Pt3SnZrSe10 (P3m1) (external pressure of 6 GPa) was studied in GFN1-xTB (tight binding), where its DOS within ~0.4 eV of E_F equals 0.519 states/eV per atom.
Nb2HfO4 (I41/amd) (fixed HfV2O4 cell) was studied in rVV10, where its DOS within ~0.4 eV of E_F equals 0.276 states/eV per atom.
Within r2SCAN meta-GGA, Nb2Sn (Fmmm) is found to have a DOS within ~0.4 eV of E_F of 0.481 states/eV per atom.
Within r2SCAN+SOC, Ru2CuAl9 (P-3m1) is found to have a DOS within ~0.4 eV of E_F of 0.318 states/eV per atom.
Cu2Ag2Sr3P4 (P-3m1) was studied in GGA-PBEsol, where its DOS within ~0.4 eV of E_F equals 0.380 states/eV per atom.
Al3N2As (P63mc) was studied in GGA-PBEsol, where its DOS within ~0.4 eV of E_F equals 0.177 states/eV per atom.
Within GGA-PBEsol, Cu2PtLiTi8 (C2/m) (remark: doubtful: it relaxed to a cell whose proportions differ from the given one's by over 8%) is found to have a DOS within ~0.4 eV of E_F of 0.777 states/eV per atom, a Voigt–Reuss–Hill shear modulus of 49.74 GPa, a polycrystalline Young's modulus (Hill) of 132.1 GPa, a highest zone-center phonon frequency of the computed cell of 472.0 cm⁻¹, a mixing energy relative to Ti4LiCu and Ti4PtCu in the Cmmm structure of 0.141 meV per atom and a Voigt-Reuss-Hill Poisson ratio ν_VRH of 0.327.
Sn4Cu (Ccce) was studied in r2SCAN meta-GGA, where its DOS within ~0.4 eV of E_F equals 0.407 states/eV per atom and its highest zone-center phonon frequency of the computed cell equals 150.1 cm⁻¹.
Within rev-vdW-DF2, Pd5NiHf3Mg3 (Cmm2) (external pressure of 8 GPa) is found to have a DOS within ~0.4 eV of E_F of 0.597 states/eV per atom.
L12 Ir3Ti (Pm-3m) was studied in optB88-vdW, where its DOS within ~0.4 eV of E_F equals 0.755 states/eV per atom.
Within r2SCAN meta-GGA, AlZn2La3 (P4/mmm) is found to have a DOS within ~0.4 eV of E_F of 0.857 states/eV per atom and a highest zone-center phonon frequency of the computed cell of 221.5 cm⁻¹.
Within WC, V2Mn (I41/amd) is found to have a DOS within ~0.4 eV of E_F of 1.083 states/eV per atom, a spin polarization ratio near the Fermi energy of -0.07 % and a largest on-site spin moment of 2.554 Bohr magnetons.